r2SCAN predicts that the (102) surface plane of SnZr2O2 [I4/mmm] has a work function of 3.69 eV.

r2SCAN predicts that MgSe (magnesium selenide) [Fm-3m] has a modulus of rigidity of 10 GPa and an elastic modulus (E) of 28 GPa.

r2SCAN predicts that Co6LiP4 [P-6m2] has a maximum on-site magnetic moment of 0.64 Bohr magnetons, a μ_0M of 0.00 T, a magnitude of the spin polarisation of the Fermi-level density of states of 0.00 % and an E(lowest non-FM order) − E(FM) of -9 meV per magnetic atom.

r2SCAN+U gives Co2CuO3 [P3m1] a crystal density of 6.01 g/cm3.